Calculated properties

Task: estimate the rev-vdW-DF2//r2SCAN+rVV10 result for the etch step I(g) → I (on its neighbour Si), with the surface's Si-Si parted (the first reaction of I• near the Si-Si chain bond of (*Si)(*SiH)2SiI) on Si(110) with one H on each top Si atom (1.25 nm² slab cell) (remark: r2SCAN+rVV10 missed its lab check on barriers; a barrierless path may exist; another bond may react more easily; semilocal DFT tends to lower or remove radicals' barriers).
Answer: activation energy from the adsorbed state 0.21 eV and transition-state energy relative to the final state, E_TS − E_FS 0.09 eV

Task: estimate the r2SCAN+rVV10 result for the reaction C3H9OSi* + H* → C3H10OSi at a full inhibitor layer of (diethylamino)trimethylsilane (bound by SiMe3(NEt2) + H* → SiC3H9* + C4H11N; 2.8 per nm²) on a-SiO2 (4.1 OH/nm²) (in-plane cell area 1.45 nm²) (remark: this method missed its lab check on layers' densities and losses; a lower path may exist; an unconfirmed saddle; one patch of a glass that a learned potential made; the slab has a lower form).
Answer: reaction barrier 1.49 eV

Q: What does rev-vdW-DF2//r2SCAN+rVV10 give for the etch step (*Ge)(*GeH)(*Si)Si(OH) + H2O(g) → (*Ge)(*Si)Si(OH)2 + *GeH2 (H2O breaking the Si-Ge dimer bond) on (100)-oriented Si0.5Ge0.5 with every surface dimer passivated as Si–OH and Ge–H, on alternate sides of the dimer row (silicon atom with starting bonds of 1.66 Å to oxygen, 2.36 Å to silicon and 2.40 and 2.46 Å to germanium, losing the 2.46 Å bond, 1.22 nm² simulation cell) (remark: r2SCAN+rVV10 missed its lab check on barriers; one random arrangement of the alloy)?
A: The activation energy from the adsorbed state is 1.32 eV, the transition-state energy minus the sum of the isolated reactant energies is 0.68 eV and the back-reaction barrier is 1.57 eV.

Q: What does rev-vdW-DF2//r2SCAN+rVV10 give for the etch step (*N)3SiF + HF(g) → (*N)2SiF2 + *NH (HF breaking the Si-N back bond) on amorphous Si3N4 with F and NH surface densities of 4.3 and 4.3 nm⁻², respectively (cleavage of the 1.80 Å bond of the Si initially coordinated by F at 1.58 Å and N at 1.73, 1.77 and 1.80 Å, cell area 1.16 nm²) (remark: r2SCAN+rVV10 missed its lab check on barriers; its edge-sharing tetrahedra may be unusually reactive; one patch of a glass that a learned potential made; one site of one small amorphous model; the surface is metastable, as it has a lower form)?
A: The activation energy from the adsorbed state is 0.97 eV, the transition-state energy minus the sum of the isolated reactant energies is 0.50 eV and the back-reaction barrier is 2.30 eV.